r²SCAN+rVV10 run on Ag5SbS4 (Cc) finished: formation energy = -0.2 eV/atom
Boltzmann equation in r²SCAN run on ZrSn2O6 (P-31m) finished: share of the lattice thermal conductivity that is tunnelling between modes at 300 K by the Boltzmann equation in r2SCAN = 1.83 %, ratio of the best direction's lattice thermal conductivity to the worst's at 300 K by the Boltzmann equation in r2SCAN = 1.13, lattice thermal conductivity in its worst direction at 300 K by the Boltzmann equation in r2SCAN = 15.59 W/(m K), mean width of the phonons, as a share of their frequency, at 300 K by the Boltzmann equation in r2SCAN = 1.13 %, mean lattice thermal conductivity in r2SCAN at 300 K = 17.0 W/(m K)
r2SCAN run on MgTaN2 (I41/amd) finished: contrast of the reflectance between polarisations at 633 nm = 53 points
r²SCAN+rVV10 run on BiSb2Se4 (Cmcm) finished: density = 6.66 g/cm³, energy above competing phases = 105 meV/atom, cohesive energy = 2.91 eV/atom, states at Fermi level = 0.44 per eV per atom
r2SCAN run on Th5GeAs4 (Immm), (103) surface plane finished: work function = 3.0 eV
r2SCAN run on La4AgTe3 (Pm-3m) finished: magnetic moment = 0.2 μB/atom
BSE on r²SCAN run on HfTeO5 (C2/c) finished: linear dichroism of the O K edge = 4.61 Mb, depth of the O K edge's first peak under the conduction band by the Bethe-Salpeter equation = 1.3 eV
r2SCAN run on LiTl5O8 (F-43m), (210) surface plane finished: surface energy = 0.7 J/m2
r2SCAN run on GaTi4N3 (P6_3/mmc), (10-11) surface plane finished: surface energy = 2.1 J/m2
r2SCAN run on Y4Ni2GaGe4 (C2/m) finished: shear modulus = 60 GPa, Young's modulus = 148 GPa
r2SCAN run on Heusler Pd2ZrIn finished: bulk modulus = 152 GPa
Boltzmann equation in the hybrid HSE06 run on Cr3(P2O7)2 (P-1) (remark: without scattering by spins) finished: ratio of the best direction's lattice thermal conductivity to the worst's at 300 K by the Boltzmann equation in HSE06 = 1.77, lattice thermal conductivity in its worst direction at 300 K by the Boltzmann equation in HSE06 = 4.95 W/(m K), mean lattice thermal conductivity in HSE06 at 300 K = 7.08 W/(m K)
an optimally tuned hybrid (PBE-based) run on cubic calcium hexafluorozirconate (Fm-3m) finished: tuned share of exact exchange at short range = 45.7 %, spread of the Wannier function that it's tuned on = 0.60 Å²
r2SCAN run on Fe5Ga (Cmmm) finished: shear modulus = 60 GPa, Young's modulus = 160 GPa
r2SCAN run on Sr5In2Bi6 (Pbam) finished: volume = 36 Å³/atom
r2SCAN run on OsGa3 (P4_2/mnm), (001) surface plane (remark: may be polar) finished: surface energy = 1.6 J/m2
r²SCAN+DMFT at 600 K with no U on the anions, paramagnetic, from the conductivity under 0.5 eV run on In3VO6 (Ia-3), double counting: following, bands: r2scan, kelvin: 600, wavelength: 633 (remark: as a metal, which may be false) finished: plasma energy of the conductivity under 0.5 eV by DMFT = 0.43 eV
r²SCAN+U run on NiAsO3 (P-1), temperature: 300 finished: share of the heat-carrying phonons' scattering that is by four-phonon collisions at 300 K by the Boltzmann equation in r2SCAN+U = 5.1 %, free path beyond which half of the heat is carried at 300 K by the Boltzmann equation in r2SCAN+U = 38.3 nm
r²SCAN+D4 run on HfGeTe3 (Pnma) finished: density = 6.54 g/cm³, energy above competing phases = 32 meV/atom
Boltzmann equation in the hybrid HSE06 run on Mg2VO3 (P-3m1), temperature: 300 (remark: without scattering by spins) finished: mean lattice thermal conductivity at 300 K by the Boltzmann equation in HSE06 = 29.35 W/(m K), lattice thermal conductivity in its worst direction at 300 K by the Boltzmann equation in HSE06 = 23.76 W/(m K), ratio of the best direction's lattice thermal conductivity to the worst's at 300 K by the Boltzmann equation in HSE06 = 1.35
strained cells' levels (r²SCAN, without spin-orbit coupling) run on Sc2TeS2 (Immm) finished: electrons' deformation potential = 3.2 eV
r²SCAN+rVV10 run on GdGaCl (R-3m) finished: largest atomic moment = 7.06 μB, magnetisation = 0.00 T, size of the spin polarisation at Fermi level = 0.00 %, lead of parallel spins over the best other order = -16 meV per magnetic atom
r2SCAN run on C1b MnAuSn, (111) surface plane finished: surface energy = 1.0 J/m2
r2SCAN run on Fe5Sn2B (I4/mcm) finished: formation energy = 0.2 eV/atom